Crystal & Symmetry & Method & Result \\
\hline
CsCaHgBr$_5$ & C2/c, No. 15 & r2SCAN+rVV10 & calculated least direct gap with spin-orbit coupling 2.72 eV \\
Zr$_2$RhAu$_6$ & C2/m, No. 12 & r2SCAN meta-GGA & resistivity times mean free path along worst axis 27.2 ×10⁻¹⁶ Ω m² \\
LaCr3(BO3)4 & R32 & r2SCAN+U & electron effective mass 3.70 m_e \\
K$_2$BaO$_2$ & P$\bar{3}$m1, No. 164 & r2SCAN+rVV10 & volume 20.7 Å³/atom \\
Ti$_2$MnIr & P4/mmm, No. 123 & r2SCAN meta-GGA & electrons per atom (filled shells, Ti 3d) 2.9; band centre from the Fermi level (filled shells, Ti 3d) -2.50 eV; electrons per atom (filled shells, Mn 3d) 6.0; band centre from the Fermi level (filled shells, Mn 3d) -1.64 eV; electrons per atom (filled shells, Ir 5d) 8.0; band centre from the Fermi level (filled shells, Ir 5d) -3.89 eV \\
Ca$_2$AlWO$_6$ & P2$_1$/c, No. 14 & r2SCAN+U & site moments (W) 0.43 μB \\
Mg$_{13}$Al$_{16}$ & I$\bar{4}$3m, No. 217 & r2SCAN meta-GGA & mean Bader basin volume (Mg) 7.6 Å³; mean Bader basin volume (Al) 28.6 Å³ \\
Sr$_3$CoFe$_2$O$_9$ & C2/m, No. 12 & r2SCAN+U & mean Bader charge (Sr) 1.64 e; mean Bader charge (Co) 1.75 e; mean Bader charge (Fe) 1.96 e; mean Bader charge (O) -1.18 e \\